We ran r²SCAN on an O atom (bonded to 2 In and 1 Ga; 2.80 Å from the defect) at an O vacancy holding one H (charge +1; as H on metal; the missing O was bonded to 1 In, 1 Ga and 1 Zn; nearest metals Ga at 1.8 Å, In at 2.1 Å, Zn at 2.4 Å, In at 3.2 Å and Zn at 3.3 Å) in amorphous indium gallium zinc oxide with an atomic ratio of In:Ga:Zn = 4:2:3 (remark: not checked against measurements; a learned potential made the glass; without the cell's charged background, about 0.2 eV higher per unit of positive charge; with the core hole its sign may differ) and found that its initial-state O 1s core-level binding energy shift relative to the O average in the defect-free film is 0.38 eV and its O 1s binding energy shift in the initial-state approximation, relative to the same atom without the defect is 0.26 eV. We ran LAK ΔSCF on r²SCAN geometries on an O atom (neighbours Zn at 1.98 Å (which has 5 O), Zn at 1.99 Å (4 O), Zn at 2.04 Å (4 O), In at 2.05 Å (5 O)) in amorphous InGaZnO4 of low density (5.53 g/cm³) (defect-free, quenched sample 8) (remark: not checked against measurements; a learned potential made the glass) and found that its O 1s core-level binding energy shift relative to the O average in the defect-free film is -0.06 eV.